DFT results

At the PBEsol on r2SCAN+rVV10 geometries level, an m-Hf0.5Zr0.5O2 (110) slab in vacuum (P21/c, 8 cation layers) (Hf and Zr in alternate planes, with 1 HCl taken up on each face per 38 Å² cell) (remark: not checked against measurements; sensitive to the arrangement of H) shows an abs(E_vac(top face) − E_vac(bottom face)) of 0.12 eV.